TM gives Cl₄Cs₂CuI₂Mn (Fmmm, orthorhombic) (remark: doubtful: it includes the strain energy of another functional's geometry) a ΔH_mix relative to Cs₂CuMnCl₆ (I4/mmm) and Cs₂CuMnI₆ (I4/mmm) of 37.85 meV atom⁻¹.